DFT results

According to WC, CsZnSb in P-6m2, no. 187 has a calculated bandgap of 0.41 eV. At the mBEEF level, AlScIn2N4 in P2/m, no. 10 shows a calculated bandgap of 1.32 eV. According to HSE12, ZnAu2GeS2Se2 in C2 has a calculated bandgap of 1.70 eV. According to hybrid DFT (HSE06), Ca5Se4Te in I4/m, no. 87 (-3% biaxial strain in the (001) plane) has a calculated bandgap of 2.68 eV.